First-principles data

| Formula | Symmetry | Case | Method | Remark | Enthalpy of formation [eV per atom] |
|---|---|---|---|---|---|
| CdMn2O3 | C2/m, No. 12 | ferromagnetic order | DFT (PBEsol) | - | -1.15 |
| K2Pd3Se4 | Fddd, No. 70 | - | AM05 | doubtful: it includes the strain energy of another functional's geometry | -0.71 |
| Mg2ZnPd | Fm-3m, No. 225 | - | r2SCAN meta-GGA | doubtful: it includes the strain energy of another functional's geometry | -0.42 |
| Mg2HfSnO6 | P4/mmm, No. 123 | - | DFT (PBEsol) | - | -2.10 |